Computed values

At the LDA (VWN) level, NbS2 in R3m (on the lattice of NbSe2) shows a theoretical energy band gap of 0.00 eV. As measured, unstrained NbS2 (phase not stated) has a band gap of 0 eV (a metal, no gap).